Computed values

1. TiNi (space group P4/nmm), +1% biaxial strain in the (001) plane: DFT (PBEsol) lattice constant a 3.092 Å, lattice constant c 5.556 Å, density 6.662 g/cm³, mean distance to the nearest neighbour 2.481 Å, shortest distance from Ti to its first shell of neighbours 2.481 Å, longest distance from Ti to its first shell of neighbours 3.092 Å; vs measured: unstrained TiNi (phase not stated): density 6450 kg/m³
2. Dy2Ni6Ge3 (space group P-62m): DFT (PBE) lattice constant a 6.933 Å, lattice constant c 4.040 Å